According to r2SCAN, a Co dopant on a Ni site (CoNi) in iridium nickel silicide (IrNi3Si4) (space group No. 146) (1 in 12) has a substitution energy of -0.29 eV. According to PBEsol, a (0 1 0)-oriented surface of Ag-Al compound AgAl3 (space group No. 59) (4.0 Å film) (remark: doubtful) has a density of states within about 0.2 eV of the Fermi level of 0.563 states/eV per atom. At the LAK level, LiTiRhPb (space group F-43m) shows a volume of 16.7 Å³ per atom. At the HSE06 level, a (1 0 0)-oriented surface of InAlAsSb (space group No. 31) (10.8 Å film) shows an ionization energy of 5.36 eV. At the HSE06 level, a neutral H interstitial defect (H_i) in magnesium bismuth oxide (MgBiO3) (space group No. 148) (70-atom cell) shows a calculated widest gap near the Fermi level of 0.991 eV and a calculated gap between filled and empty levels of 0.000 eV. According to PET-MAD-S 1.6 (machine-learned potential), the Cs-Li-Tl-Bi compound CsLiTlBi (space group No. 160) (remark: without LO-TO splitting) has a highest zone-center phonon of 294 cm⁻¹. According to r2SCAN+rVV10, Cd2Zn3S4Se (space group No. 44) has an electron effective mass of 0.16 electron masses. According to HSE06, an In dopant on a Lu site (InLu) in M-type LuTaO4 (space group No. 15) (1 in 4) has a lattice constant a of 6.901 Å, a lattice constant b of 10.90 Å, a lattice constant c of 4.997 Å, a mean distance from the doped site to its 8 nearest neighbours of 2.319 Å and a change in volume per atom of -0.606 %. At the MS-B86bl level, a neutral Zr-on-Si antisite defect (ZrSi) (site 2 of 3) in zirconium platinum nickel silicide (Zr2PtNi3Si4) (space group No. 115) (40-atom cell) shows a density of states within about 0.4 eV of the Fermi level of 0.486 states/eV per atom. At the PBEsol level, a neutral Zn-on-Mg antisite in MgRh2ZnGa2 (space group P-3m1) (36-atom cell) shows a density of states within about 0.4 eV of the Fermi level of 0.413 states/eV per atom. At the HSE06+D3(BJ) level, a neutral vacancy on the O sublattice (VO) in portlandite (CaH2O2) (45-atom cell, from the pure elements) (remark: doubtful: it includes the strain energy of another functional's geometry) shows a formation energy of 4.25 eV. At the MVS level, a Zr dopant on a La site (ZrLa) (next to 4 Ag, 6 La and 4 Zn) in La-Ag-Zn compound La4AgZn3 (space group No. 123) (1 in 16) shows a density of states within about 0.4 eV of the Fermi level of 0.904 states/eV per atom. At the rMS-RPBEl level, ScAg3AsPO8 (space group Cm) (remark: doubtful) shows a hole mass (harmonic mean over directions) of 6.020 m_e. According to r2SCAN+rVV10, iron arsenide (Fe3As) (space group No. 221) (remark: doubtful) has a formation energy of -0.07 eV per atom. At the r2SCAN level, a Br dopant on a Si site (BrSi) in Ca3SiO (space group No. 74) (1 in 6) shows a lattice constant a of 6.668 Å, a lattice constant b of 9.408 Å, a lattice constant c of 6.799 Å and a change in volume per atom of 2.805 %. According to HSE12s, a (10-10)-oriented surface of niobium palladium silicide (NbPdSi) (space group No. 189) (9.2 Å film) has a density of states within about 0.2 eV of the Fermi level of 0.392 states/eV per atom. At the PBEsol level, a (10-10)-oriented surface of Sr-Au-In compound SrAu2In (space group No. 194) (12.4 Å film) shows a work function of 3.27 eV. According to HSE06, Ca6Cu2N4SO (space group No. 139) (remark: doubtful: it includes the strain energy of another functional's geometry) has an energy of mixing from Ca3CuN2O and Ca3CuN2S in the P4/mmm structure of 39.47 meV/atom. According to rev-vdW-DF2, a (0 1 0)-oriented surface of silver copper oxide (AgCuO2) (space group No. 14) (8.2 Å film) (remark: doubtful: it includes the strain energy of another functional's geometry) has a surface energy of 1.32 J/m². At the mBEEF level, potassium osmium bromide (K2OsBr6) (space group No. 12) shows a magnetic moment of 0.22 μB per atom. According to PBEsol, a neutral Rh-on-Cu antisite defect (RhCu) in rhodium copper silicide (Rh2CuSi) (space group No. 123) (32-atom cell, from the pure elements) has a formation energy of 1.22 eV. At the AM05 level, a Br dopant on a S site (BrS) (next to 3 Cd) in lead cadmium sulfide (PbCd3S4) (space group No. 6) (1 in 16) shows a calculated widest gap near the Fermi level of 1.024 eV and a calculated gap between filled and empty levels of 0.000 eV. At the PBEsol level, a (0 1 0)-oriented surface of manganese hafnium tungsten oxide (Mn2HfWO8) (space group No. 65) (7.0 Å film) (remark: not the ground state) shows a calculated band gap of 0.73 eV. At the SevenNet-0 (machine-learned potential) level, the Co-Pt-Ni compound Co4PtNi8 (space group No. 12) shows a lowest optical phonon at the zone centre (negative if imaginary) of 68.70 cm⁻¹. According to PBEsol, a (10-10)-oriented surface of Sc-Au-Al compound Sc2AuAl3 (space group No. 194) (9.3 Å film) has a density of states within about 0.2 eV of the Fermi level of 0.903 states/eV per atom. According to PET-OMat-S (machine-learned potential), a (0 0 1)-oriented surface of Y-Ir-Ga compound YIrGa (space group No. 62) (7.7 Å film) has a surface energy of 1.29 J/m². According to r2SCAN, a neutral N vacancy (site 1 of 3) in Zr4VC2N3 (space group Imm2) (30-atom cell) has a mean outward shift of the defect site's first shell of neighbours of 0.075 Å and a largest shift of a host atom of 0.119 Å. According to LDA, a (1 0 0)-oriented surface of barium calcium cadmium arsenide (BaCaCdAs2) (space group No. 36) (4.4 Å film) has an ionization energy of 2.85 eV. At the r2SCAN level, an Al dopant on a Si site (AlSi) in yttrium silicide (Y3Si2) (space group No. 127) (12.5% Al) shows a lattice constant a of 7.532 Å, a lattice constant c of 4.269 Å, a mean distance from the doped site to its nearest neighbour of 2.510 Å and a change in volume per atom of 1.536 %. According to PBEsol+D3, Cd2ZnHg5S2Te6 (space group No. 8) (remark: doubtful: it includes the strain energy of another functional's geometry) has an energy of mixing from CdHg3STe3 and CdZn3STe3 in the Pmm2 structure of 0.039 meV/atom. At the MS1 level, Co substituting for As in Rh2Ni2AsP (space group P4mm) (1 in 4) shows a density of states within about 0.4 eV of the Fermi level of 0.508 states/eV per atom, a spin polarisation near the Fermi level of -25.31 %, a net spin moment of the cell of 4.236 μB and a largest spin moment on one atom of 2.333 μB. At the HSE06 level, the Sc-Ru-Ni compound Sc2Ru3Ni (space group No. 166) shows a density of states within about 0.4 eV of the Fermi level of 0.462 states/eV per atom.